Formula; System; Functional; Remark; Result
Ir(CH2CHCH2)3* dissociation to Ir(CH2CHCH2)2* + CH2CHCH2* on CH2CHCH2-precovered Ir(211) (2.2 CH2CHCH2 nm⁻²); 1.82 nm² cell; rev-vdW-DF2; this method missed its lab check on clean surfaces' barriers; "activation energy from the adsorbed reactant 0.39 eV; apparent activation barrier, referenced to the gas-phase reactant -2.29 eV; E_TS(covered) − E_TS(clean), both relative to the gas phase 3.02 eV"
decomposition of chemisorbed or physisorbed CH3I to surface-bound CH3 and I on Co/Si-terminated CoSi2(110); -; optB88-vdW//rev-vdW-DF2; the same calculation in rev-vdW-DF2 missed its lab check; "activation energy from the adsorbed reactant 0.90 eV; apparent activation barrier, referenced to the gas-phase reactant 0.03 eV"
reaction Rh(EtCp)(CO)2* → Rh(CO)2* + (EtCp)* on Rh(111) precovered with 7.6 CO per nm²; 1.57 nm² cell; RPBE//rev-vdW-DF2; only an estimate, as no saddle converged; "activation energy from the adsorbed reactant 2.00 eV; E_TS(covered) − E_TS(clean), both relative to the gas phase 2.33 eV"
elementary step (CH3)3CNH2* → (CH3)3CNH* + H* on CH2CHCH2-covered Mo(110) with 2.7 preadsorbed CH2CHCH2 per nm²; 1.12 nm² cell; rev-vdW-DF2; "this method missed its lab check on clean surfaces' barriers; the barrier may be too high, as the path starts above the reactants' lowest state"; "activation energy from the adsorbed reactant 0.86 eV; E_TS(covered) − E_TS(clean), both relative to the gas phase 0.64 eV"
reaction Ru(hfac)2(CO)2* → Ru(hfac)(CO)2* + hfac* on Ru(0001) precovered with 5.0 H per nm²; 1.59 nm² cell, hfac: hexafluoroacetylacetonate; r2SCAN+rVV10//rev-vdW-DF2; "the same calculation in rev-vdW-DF2 missed its lab check on clean surfaces' barriers; the search may have missed a lower arrangement of the layer; DFT didn't follow the whole path"; activation energy from the adsorbed reactant 0.87 eV
reaction Al(CH3)2Cl* → Al(CH3)Cl* + CH3* on Al-terminated RuAl(100) precovered with 3.1 (Cp) per nm²; 1.61 nm² cell; r2SCAN+rVV10//rev-vdW-DF2; "the same calculation in rev-vdW-DF2 missed its lab check on clean surfaces' barriers; the saddle has no imaginary mode on a rigid slab"; activation energy from the adsorbed reactant 1.57 eV
reaction Ni(dmap)2* → Ni(CH3N(CH3)CH2C(CH3)O)(dmap)* + H* on Al/Ni-terminated NiAl(110) precovered with 7.3 CH3 per nm²; 1.64 nm² cell, dmap: 1-dimethylamino-2-propoxide; RPBE//rev-vdW-DF2; the reactant is unbound in this method, so this means little; activation energy from the adsorbed reactant 2.10 eV
the reaction CH3C(CH3)NCCH3* → CH3C(CH2)NCCH3* + H* on Al/Cu-terminated θ-CuAl2(101); -; rev-vdW-DF2; this method missed its lab check; activation energy from the adsorbed reactant 0.89 eV
adsorbed CHCHCCHCH → adsorbed CHCHCCHC + adsorbed H on η2-CuAl(001) with Al/Cu termination, lattice axes labelled so that b < c < a; -; optB88-vdW//rev-vdW-DF2; the same calculation in rev-vdW-DF2 missed its lab check; activation energy from the adsorbed reactant 1.91 eV
the reaction Hf(NH)I4* → Hf(HI)NI3* on Hf/N-terminated HfN(100); -; RPBE//rev-vdW-DF2; "the path's real top is probably higher; only an estimate, as no saddle converged"; activation energy from the adsorbed reactant 2.03 eV
SiCl4* → SiCl3* + Cl*, Co/Si-terminated CoSi(100), 2.6 acac nm⁻² precoverage; 1.56 nm² cell, acac: acetylacetonate; RPBE//rev-vdW-DF2; the reactant is unbound in this method, so this means little; activation energy from the adsorbed reactant 2.09 eV
CHCHCCHC(ads) → CHCCHC(ads) + CH(ads) on HfSi(210) (Si termination, cell axes b < c < a); -; RPBE//rev-vdW-DF2; -; activation energy from the adsorbed reactant 1.65 eV
decomposition of W(CH3)6* to W(CH3)5* + CH3* on t-WSi2(112) with Si termination and a precoverage of 7.2 H/nm²; 1.24 nm² cell; r2SCAN+rVV10//rev-vdW-DF2; the same calculation in rev-vdW-DF2 missed its lab check on clean surfaces' barriers; "activation energy from the adsorbed reactant 0.81 eV; E_TS(covered) − E_TS(clean), both relative to the gas phase 0.68 eV"
dissociation of Al(CH3)3* into Al(CH3)2* and CH3* on the Al-terminated Al3Ta(110) slab precovered by CH3O at 8.6 per nm²; 1.4 nm² cell; RPBE//rev-vdW-DF2; "an adsorbed state may be short-lived; the layer has a lower arrangement that the search missed; the saddle has no imaginary mode on a rigid slab; the surface itself rearranges; the layer rearranges into a higher form than its reference, and a lower one may exist; getting through the layer probably has a higher barrier; the reactant is unbound in this method, so this means little"; activation energy from the adsorbed reactant 3.68 eV
the reaction Si2H6* → 2 SiH3* on Ni/Si-terminated NiSi(111) precovered with 1.3 iPr-amd per nm²; 1.54 nm² cell, iPr-amd: N,N'-diisopropylacetamidinate; rev-vdW-DF2; "this method missed its lab check on clean surfaces' barriers; an adsorbed state may be short-lived"; activation energy from the adsorbed reactant 0.56 eV
bond scission of adsorbed Mo(CO)3 that gives Mo(CO)2* and CO* on the Si-terminated (110) surface of Mo5Si3; -; r2SCAN+rVV10//rev-vdW-DF2; "the same calculation in rev-vdW-DF2 missed its lab check; the saddle has no imaginary mode on a rigid slab; the barrier may be too low, as DFT didn't follow the whole path"; activation energy from the adsorbed reactant 1.75 eV
reaction Zr(CH3)2Cp2* → Zr(CH3)2(Cp)* + (Cp)* on Al-terminated D023-ZrAl3(110); -; RPBE//rev-vdW-DF2; "the barrier may be far too high, as the path may not begin at the reactant's lowest pose; the saddle is mainly another motion than the bond's breaking; the reactant is unbound in this method, so this means little"; activation energy from the adsorbed reactant 1.72 eV
decomposition of chemisorbed or physisorbed CH3CHCH2 to surface-bound CH2CHCH2 and H on N/Ti-terminated TiN(100); -; RPBE//rev-vdW-DF2; the reactant is unbound in this method, so this means little; activation energy from the adsorbed reactant 1.27 eV
reaction Ni(acac)* → Ni(CH3C(O)CHC(CH2)O)* + H* on Al-terminated Ni2Al3(10-11); acac: acetylacetonate; rev-vdW-DF2; "this method missed its lab check; the barrier may be too low, as DFT didn't follow the whole path"; activation energy from the adsorbed reactant 0.31 eV